First-principles data

[DFT (r2SCAN)] Ti3Mn2Cd (P4/mmm): B0 = 139 GPa
[DFT (r2SCAN)] ThCu6Al6 (Immm): magnetic moment per atom = 0.00 μB per atom
[DFT (r2SCAN)] Li3AsO4 (Pmn21): magnetic moment per atom = 0.00 μB per atom
[Boltzmann equation in r2SCAN+rVV10] Cu2HgGeTe4 (I-4), temperature: 300: mean phonon Γ/ω at 300 K (r2SCAN BTE) = 2.53 %, Wigner coherence term as a fraction of the total lattice thermal conductivity at 300 K (r2SCAN, Boltzmann transport) = 3.67 %
[DFT (r2SCAN)] (120) AgZn₂GaS₄ surface (Pmn2₁, No. 31): specific surface energy = 0.42 J m⁻²
[hybrid DFT (HSE06)] RaYInO4 (Pca21): ion-clamped dielectric constant = 3.90, lowest zone-centre optical mode frequency = 50 cm-1, top of the phonon spectrum at Γ with the LO–TO correction applied = 665 cm-1
[DFT (r2SCAN)] TaSi (Pnma): formation energy from the elements = -0.43 eV per atom
[DFT (r2SCAN)] Zr₃Sn (Pm3̄m, No. 221): formation energy from the elements = -0.39 eV per atom
[DFT (r2SCAN)] thortveitite (Sc₂Si₂O₇) (C2/m, No. 12), (111) face: specific surface energy = 1.25 J m⁻²
[the bands' velocities (r2SCAN, with PBEsol's spin-orbit correction)] Ta₂CrB₂ (P4/mbm, No. 127): Drude plasma frequency from r2SCAN, SOC-corrected where applicable = 2.25 eV
[r2SCAN, harmonic] Y3Te2Se2 (C2/m), element: Y: lowest Γ-point optical phonon frequency (r2SCAN, negative if imaginary) = 65 cm-1, highest q = 0 phonon frequency from the analytic part of the r2SCAN dynamical matrix = 195 cm-1, r2SCAN frequency of the softest cell-doubling mode (imaginary shown as negative) = 32 cm-1, frequency of the most unstable phonon mode from r2SCAN (negative, or 0 if all modes are stable) = 0 cm-1, highest phonon frequency calculated with r2SCAN = 196 cm-1, average phonon frequency (r2SCAN) = 127 cm-1
[r2SCAN+rVV10] Ta₃O₂ (Aem2, No. 39): shear modulus μ = 100 GPa, Young's modulus E = 258 GPa
[r2SCAN+rVV10] NdScSi (I4/mmm), (001) surface: specific surface energy = 0.92 J m⁻²
[r2SCAN, from the optical spectrum] TiTa₂Mo (F4̄3m, No. 216): Drude plasma frequency = 7.64 eV
[DFT (r2SCAN)] Sc₂GaTe (P6₃/mmc, No. 194): formation energy from the elements = -0.85 eV per atom
[DFT (r2SCAN)] (210) Ti₅Si₄ surface (P4₁2₁2, No. 92): E_vac − EF = 4.06 eV
[r2SCAN, from the Fermi surface] Heusler Pd₂HfSn: average plasma frequency ωp = 4.38 eV
[DFT (r2SCAN)] YSc4O (Cmcm), (150) surface: specific surface energy = 1.24 J m⁻²
[PBEsol with the coupling to phonons] ZnAl (R3̄m, No. 166): Sommerfeld coefficient = 2.18 mJ/(mol K²)
[hybrid DFT (HSE06)] Cd2OS (Pna21): magnetic moment per atom = 0.00 μB per atom
[DFT (r2SCAN)] NaGeTe₂ (P1̄, No. 2): formation energy from the elements = -0.53 eV per atom
[DFT (r2SCAN)] DyHg6 (P4/mmm) (remark: 4f levels left out): calculated bandgap = 0.00 eV
[DFT (r2SCAN)] Ho₄PdZn₃ (P4/mmm, No. 123): shear modulus μ = 36 GPa, Young's modulus E = 94 GPa
[r2SCAN+rVV10] Sr₃AlAs₃ (Cmce, No. 64): a-axis lattice thermal conductivity at 300 K (r2SCAN, phonon BTE) = 1.69 W m-1 K-1, r2SCAN lattice thermal conductivity κL in the b direction at 300 K from the phonon Boltzmann equation = 1.66 W m-1 K-1, c-axis lattice thermal conductivity at 300 K from the Boltzmann transport equation with r2SCAN = 2.09 W m-1 K-1, r2SCAN BTE mean free path Λ50 at 50% thermal conductivity accumulation at 300 K = 31.7 nm, mean κ_lat at 300 K with no phonon–isotope scattering (r2SCAN phonon BTE) = 1.81 W m-1 K-1, r2SCAN BTE 4ph share of heat-carrying phonon scattering at T = 300 K = 6.3 %